Calculated properties

Crystal  Symmetry  System  Method  Remark  Bulk modulus [GPa]
Zr3Ta5N8  Amm2  -  r2SCAN  -  316
Co2Au2In3Sb3  P3m1, #156  -  r2SCAN  -  89
PtMo5Nb6  Immm, #71  -  PET-OMat-S (machine-learned potential)  -  213
Nb2Ru3Mo4  P-3m1  -  MACE-MPA-0 (machine-learned potential)  -  265
Al4NiCoRh2  P4mm, #99  -  PET-OMat-S (machine-learned potential)  -  175
WTa6Si  Pm-3, #200  -  PBEsol  -  218
magnesium pyroarsenate  P-1, #2  -  SevenNet-0+D3(BJ) (machine-learned potential)  -  93
PtZrHfTe6  Cm, #8  -  r2SCAN+rVV10  -  28
Bi2Sr5OTe  P4/mmm, #123  in the Sr5Bi2OSe lattice  r2SCAN  -  46
double perovskite barium zinc tungstate  -  -  MACE-MPA-0 (machine-learned potential)  -  113
Ru5WSi4  P4/mmm, #123  -  r2SCAN  -  292
AlSI  P21/m  -  PBEsol+D3  doubtful: it relaxed to a cell whose proportions differ from the given one's by over 8%  21
Y4Sb3Se  Pmm2, #25  -  PET-OMat-S (machine-learned potential)  -  58
SnNi3Pt4  I4/mmm, #139  ferromagnetically ordered  PBEsol  -  234
Al2NbMo3N2  P3m1, #156  -  PET-MAD-S 1.6 (machine-learned potential)  -  187
CuNiBa6  P-31c, #163  -  r2SCAN  -  12
Cd2SnS2Te  P3m1  -  PET-MAD-S 1.6 (machine-learned potential)  -  56
Pd6Ni  C2/m  -  EAM (force field)  -  191
TaNbAs2P2  Pm  -  SevenNet-l3i5 (machine-learned potential)  -  144
Cd2Hg2S3Te  Cm, #8  -  SevenNet-l3i5 (machine-learned potential)  -  46
GaRuV  P6_3/mmc, #194  in the VNiGa lattice  r2SCAN  -  308
Sr2AgLiTe2F2  P-4m2, #115  -  PBEsol  -  49
PtHfSi  P-62m, #189  in the TiPtSi lattice  SevenNet-l3i5 (machine-learned potential)  -  274
Pb2SnS3  P-3m1, #164  -  PBEsol  -  60